Compound & Theory & Remark & Formation energy (reference species: CH$_{4}$(g), H$_{2}$(g)) [eV] \\
\hline
CCCHCHCC/Ir(100) & optB88-vdW//rev-vdW-DF2 & the same calculation in rev-vdW-DF2 missed its lab check & 6.08 \\